Formula & Space group & System & Theory & Remark & Result \\
\hline
barium monoferrite (BaFe$_2$S$_4$) & - & +1.6% equibiaxial strain in (001) & AM05 & - & m$_h$* (harmonic average over directions) 1.937 m_0; maximum site-projected spin moment 2.698 μ_B \\
tetragonal Rb$_2$SnBrClI$_4$ & I4mm & - & r2SCAN+D3(BJ) & doubtful & m$_h$* (harmonic average over directions) 0.791 m_0 \\
monoclinic ZrSiC$_2$ & Cm & - & r2SCAN & - & m$_h$* (harmonic average over directions) 1.723 m_0 \\
monoclinic RuO$_4$ & C2/c & under uniaxial strain of -1.6% in the [001] direction & r2SCAN+D3(BJ) & doubtful & m$_h$* (harmonic average over directions) 2.394 m_0 \\
hexagonal TiSiC$_2$ & P6$_3$mc & - & LDA & doubtful & m$_h$* (harmonic average over directions) 1.556 m_0 \\
W2Mo2Te5SSe2 & Cm & - & SCAN & - & m$_h$* (harmonic average over directions) 1.478 m_0 \\
rhombohedral NaLiNb$_2$O$_6$ & R3 & under 6 GPa pressure & RPBE & - & m$_h$* (harmonic average over directions) 2.453 m_0 \\
trigonal MgZnO$_2$ & P$\bar{3}$m1 & under uniaxial strain of +1.2% in the [11$\bar{2}$0] direction & r2SCAN & - & m$_h$* (harmonic average over directions) 1.328 m_0; strain energy per atom 1.100 meV per atom; applied uniaxial stress (σ > 0 for tension) 3.056 GPa \\
Sc5AlN6 & C2/m & - & PBE & doubtful: the gap is so narrow that the bands may be inverted & m$_h$* (harmonic average over directions) 0.388 m_0 \\
orthorhombic Na$_2$ZnS$_2$ & Ibam & - & PBEsol+D3(BJ) & - & m$_h$* (harmonic average over directions) 0.703 m_0 \\
monoclinic Ta$_2$NbVO$_{10}$ & Pm & - & PBE & doubtful & m$_h$* (harmonic average over directions) 2.672 m_0 \\
Mg2Zn3O5 & Cm & -2.4% biaxial strain in the (001) plane & PBEsol & doubtful & m$_h$* (harmonic average over directions) 0.710 m_0 \\
triclinic CdVBiO$_6$ & P$\bar{1}$ & - & PBEsol & - & m$_h$* (harmonic average over directions) 1.456 m_0 \\
rhombohedral Na$_2$HfMoO$_6$ & R3 & - & LAK & doubtful & m$_h$* (harmonic average over directions) 3.889 m_0 \\
ScNaF4 & R-3m & +2.4% uniaxial strain along [0001], other dimensions held & PBEsol & doubtful & m$_h$* (harmonic average over directions) 2.774 m_0 \\
monoclinic SnC$_2$O$_6$ & C2 & - & WC & - & m$_h$* (harmonic average over directions) 2.278 m_0 \\